Computed values

LDA (VWN) gives orthorhombic RuBi₂ (Pnnm) (remark: doubtful: it includes the strain energy of another functional's geometry) a structural energy difference relative to the C2/m form of -33.99 meV atom⁻¹. PET-MAD-S 1.6 (machine-learned potential) gives tetragonal TiMo₂Cu (P4mm) a formation energy of -0.01 eV per atom.